an O vacancy near the interface of SiO2 on 4H-SiC(1-100), 0.4 Å into the amorphous SiO2 from interface 1, at a site bonded to 2 Si / hybrid DFT (HSE06) (remark: one site in one model; one charge is only metastable; its rebonding leaves an atom further out short of a bond; involves a charge that breaks a bond of the interface's own; this method missed its lab check) / vertical level above valence band of 4H-SiC (charge -1 to -2) 3.79 eV / relaxation energy after the vertical transition (charge -1 to -2) 0.55 eV / vertical level above valence band of 4H-SiC (charge -2 to -1) 2.46 eV / relaxation energy after the vertical transition (charge -2 to -1) 0.78 eV / mass-weighted displacement ΔQ between the charge states (-1/-2) 1.7 amu^½ Å